## potassium gold carbide KAuC in Cmcm
r2SCAN results
shear elastic modulus: 22 GPa
Young modulus: 54 GPa

## manganese tungsten oxide MnWO₄ in Cmcm
r2SCAN+U results
shear elastic modulus: 32 GPa
Young modulus: 82 GPa

## CaPb2MgO6 in R-3
r2SCAN results
shear elastic modulus: 53 GPa
Young modulus: 139 GPa

## Lu-Pt-Cu-Be compound Lu₇Pt₁₆Cu₈Be in P4/mmm
r2SCAN results
shear elastic modulus: 71 GPa
Young modulus: 187 GPa

## lithium molybdenum oxide Li₂Mo₂O₇ in C2/c
r2SCAN+U+rVV10 results
shear elastic modulus: 20 GPa
Young modulus: 49 GPa

## iron hafnium telluride FeHfTe in F4̄3m
r2SCAN results
shear elastic modulus: 87 GPa
Young modulus: 219 GPa

## hafnium platinum boride HfPt₁₁B₃ in P6̄m2
r2SCAN results
shear elastic modulus: 56 GPa
Young modulus: 156 GPa

## Sr5Ga6O14 in P21/c
r2SCAN results
shear elastic modulus: 37 GPa
Young modulus: 100 GPa

## Cu17AlP9 in I-4m2
r2SCAN results
shear elastic modulus: 41 GPa
Young modulus: 111 GPa

## Co2W4O11Te2 in I4/mmm
r2SCAN results
shear elastic modulus: 69 GPa
Young modulus: 175 GPa

## W-Ni-Pt compound W₂NiPt₃ in Cm
r2SCAN results
shear elastic modulus: 133 GPa
Young modulus: 348 GPa

## ordered Cd₀.₅Zn₀.₅S in I4̄2d
r2SCAN+rVV10 results
shear elastic modulus: 24 GPa
Young modulus: 65 GPa

## Tl₂Si₃O₇ in P4̄2₁m
r2SCAN results
shear elastic modulus: 31 GPa
Young modulus: 79 GPa

## sodium aluminum silicide NaAlSi in P4/nmm
r2SCAN results
shear elastic modulus: 28 GPa
Young modulus: 69 GPa

## Ba-Co-Ga compound BaCoGa₆ in P4/mmm
PBEsol results
shear elastic modulus: 38 GPa
Young modulus: 98 GPa

## Nd₂O₂Te in I4/mmm
r2SCAN results
shear elastic modulus: 39 GPa
Young modulus: 99 GPa